First-principles data

monoclinic ordered W0.75Mo0.25SO (Pm, no. 6); LDA; energy of mixing from W3MoS8 and W3MoO8 in the Pmm2 structure: 42.98 meV/atom
tetragonal BaHgPH (P4/nmm, no. 129); PBEsol; shear modulus (Hill average): 18.96 GPa; Young's modulus (Hill average): 49.56 GPa; elastic constant C11: 97.16 GPa; elastic constant C12: 29.94 GPa; elastic constant C13: 33.85 GPa; elastic constant C33: 38.70 GPa
cubic Mg3Ca (Fm-3m, no. 225); optB88-vdW; volume: 26 Å³ per atom
cubic TiPtCuIn (F-43m, no. 216); r2SCAN; volume: 16 Å³ per atom